Calculated properties

According to r2SCAN meta-GGA, a Zn atom (bonded to 4 O; 2.96 Å from the defect) at interstitial H (charge +1; as a hydroxyl; nearest metals In at 2.6 Å, In at 2.7 Å, Zn at 2.8 Å, Zn at 3.0 Å and In at 3.1 Å) in low-density amorphous InGaZnO4 (5.53 g/cm³) (remark: not checked against measurements; a learned potential made the glass; without the cell's charged background, about 0.2 eV higher per unit of positive charge; with the core hole its sign may differ) has an initial-state Zn 1s core-level shift (CLS) from the mean Zn binding energy in the defect-free film of 0.06 eV and an initial-state Zn 1s core-level shift (CLS) from the same atom's binding energy in the pristine structure of -0.01 eV. According to r2SCAN meta-GGA, a Zn atom (bonded to 4 O; 2.49 Å from the defect) at an O vacancy holding one H (charge +1; as H on metal; the missing O was bonded to 2 Ga and 1 Zn; nearest metals Zn at 1.9 Å, Ga at 2.1 Å, Ga at 2.2 Å, Ga at 3.2 Å and Zn at 3.2 Å) in amorphous Ga-Zn oxide (Ga:Zn = 1:1) (remark: not checked against measurements; a learned potential made the glass; without the cell's charged background, about 0.2 eV higher per unit of positive charge; with the core hole its sign may differ) has an initial-state Zn 1s core-level shift (CLS) from the mean Zn binding energy in the defect-free film of 0.36 eV and an initial-state Zn 1s core-level shift (CLS) from the same atom's binding energy in the pristine structure of -0.18 eV. At the r2SCAN meta-GGA level, a Zn atom (bonded to 4 O; to 5 O without the defect; 1.87 Å from the defect) at an O vacancy (charge 0; the missing O was bonded to 2 In, 1 Ga and 1 Zn; nearest metals In at 1.7 Å, Zn at 1.9 Å, In at 2.5 Å, Ga at 2.6 Å and Zn at 3.5 Å) in amorphous In-Ga-Zn oxide (In:Ga:Zn = 4:2:3) (remark: not checked against measurements; a learned potential made the glass; it may ionize in a larger cell; with the core hole its sign may differ) shows an initial-state Zn 1s core-level shift (CLS) from the mean Zn binding energy in the defect-free film of 0.31 eV and an initial-state Zn 1s core-level shift (CLS) from the same atom's binding energy in the pristine structure of 0.56 eV. At the r2SCAN meta-GGA level, a Zn atom (bonded to 4 O; 2.70 Å from the defect) at interstitial H (charge +1; as a hydroxyl; nearest metals Zn at 2.5 Å, Zn at 2.7 Å, In at 2.7 Å, Zn at 2.7 Å and Ga at 2.8 Å) in amorphous InGaZnO_x (In/Ga/Zn molar ratio 1/3/6) (remark: not checked against measurements; a learned potential made the glass; includes a lasting rearrangement of the glass; without the cell's charged background, about 0.2 eV higher per unit of positive charge; with the core hole its sign may differ) shows an initial-state Zn 1s core-level shift (CLS) from the mean Zn binding energy in the defect-free film of 0.04 eV and an initial-state Zn 1s core-level shift (CLS) from the same atom's binding energy in the pristine structure of -0.10 eV. According to r2SCAN meta-GGA, a Zn atom (bonded to 4 O; to 5 O without the defect; 3.64 Å from the defect) at an O vacancy holding two H (charge 0; as two H on metals; the missing O was bonded to 2 In and 1 Ga; nearest metals Ga at 1.8 Å, In at 2.1 Å, Zn at 3.0 Å, In at 3.2 Å and Zn at 3.4 Å) in amorphous InGaZnO_x (In/Ga/Zn molar ratio 5/1/6) (remark: not checked against measurements; a learned potential made the glass; includes a lasting rearrangement of the glass; with the core hole its sign may differ) has an initial-state Zn 1s core-level shift (CLS) from the mean Zn binding energy in the defect-free film of -0.13 eV and an initial-state Zn 1s core-level shift (CLS) from the same atom's binding energy in the pristine structure of -0.25 eV. According to r2SCAN meta-GGA, a Zn atom (bonded to 4 O; to 5 O without the defect; 3.49 Å from the defect) at interstitial H (charge -1; as H on metal; nearest metals Zn at 1.6 Å, In at 2.1 Å, Ga at 2.7 Å, Zn at 2.8 Å and In at 3.2 Å) in amorphous InGaZnO_x (In/Ga/Zn molar ratio 2/1/1) (remark: not checked against measurements; a learned potential made the glass; usually not the lowest form at this charge; without the cell's charged background, about 0.2 eV higher per unit of positive charge; with the core hole its sign may differ) has an initial-state Zn 1s core-level shift (CLS) from the mean Zn binding energy in the defect-free film of 0.26 eV and an initial-state Zn 1s core-level shift (CLS) from the same atom's binding energy in the pristine structure of 0.17 eV. At the r2SCAN meta-GGA level, a Zn atom (bonded to 5 O; 3.13 Å from the defect) at interstitial H (charge -1; as a hydroxyl; nearest metals Ga at 2.3 Å, In at 2.7 Å, In at 2.7 Å, Zn at 3.1 Å and In at 3.2 Å) in amorphous In-Ga-Zn oxide (In:Ga:Zn = 3:1:2) (remark: not checked against measurements; a learned potential made the glass; metals trap two of the electrons, and in HSE06 such forms are almost never as stable as charge +1; includes a lasting rearrangement of the glass; without the cell's charged background, about 0.2 eV higher per unit of positive charge; with the core hole its sign may differ) shows an initial-state Zn 1s core-level shift (CLS) from the mean Zn binding energy in the defect-free film of -0.15 eV and an initial-state Zn 1s core-level shift (CLS) from the same atom's binding energy in the pristine structure of -0.07 eV. According to r2SCAN meta-GGA, a Zn atom (bonded to 4 O; 3.98 Å from the defect) at an O vacancy holding two H (charge +2; as one H on metal and a hydroxyl; the missing O was bonded to 3 In and 1 Ga; nearest metals Ga at 1.8 Å, In at 2.3 Å, In at 2.5 Å, In at 2.5 Å and Ga at 3.6 Å) in amorphous InGaZnO_x (In/Ga/Zn molar ratio 2/1/2) (remark: not checked against measurements; a learned potential made the glass; without the cell's charged background, about 0.2 eV higher per unit of positive charge; with the core hole its sign may differ) has an initial-state Zn 1s core-level shift (CLS) from the mean Zn binding energy in the defect-free film of 0.24 eV and an initial-state Zn 1s core-level shift (CLS) from the same atom's binding energy in the pristine structure of 0.14 eV. At the r2SCAN meta-GGA level, a Zn atom (bonded to 4 O; 3.95 Å from the defect) at an O vacancy (charge +2; the missing O was bonded to 2 In and 2 Zn; nearest metals In at 2.2 Å, Zn at 2.5 Å, Zn at 2.5 Å, In at 2.7 Å and In at 3.2 Å) in amorphous InZnO_x (In/Zn = 1/3) (remark: not checked against measurements; a learned potential made the glass; without the cell's charged background, about 0.2 eV higher per unit of positive charge; with the core hole its sign may differ) shows an initial-state Zn 1s core-level shift (CLS) from the mean Zn binding energy in the defect-free film of 0.08 eV and an initial-state Zn 1s core-level shift (CLS) from the same atom's binding energy in the pristine structure of 0.11 eV. At the r2SCAN meta-GGA level, a Zn atom (neighbours O at 1.90, 1.94, 1.95 and 2.10 Å; nearest metal Zn at 2.92 Å) in amorphous In-Ga-Zn oxide (In:Ga:Zn = 1:1:2) (defect-free, quenched sample 1) (remark: not checked against measurements; a learned potential made the glass) shows an initial-state Zn 1s core-level shift (CLS) from the mean Zn binding energy in the defect-free film of 0.10 eV. At the r2SCAN meta-GGA level, a Zn atom (bonded to 4 O; 3.44 Å from the defect) at interstitial H (charge +1; as a hydroxyl; nearest metals Zn at 2.4 Å, Zn at 2.6 Å, Zn at 2.6 Å, Zn at 3.0 Å and Ga at 3.0 Å) in amorphous GaZnO_x (Ga/Zn = 1/5) (remark: not checked against measurements; a learned potential made the glass; without the cell's charged background, about 0.2 eV higher per unit of positive charge; with the core hole its sign may differ) shows an initial-state Zn 1s core-level shift (CLS) from the mean Zn binding energy in the defect-free film of 0.40 eV and an initial-state Zn 1s core-level shift (CLS) from the same atom's binding energy in the pristine structure of 0.17 eV.